Simulation summary

crystal & symmetry & theory & remark & computed direct gap E_g^dir [eV] \\
\hline
Dy3NiGaSe7 & P63 & HSE06 hybrid DFT & 4f levels left out & 2.28 \\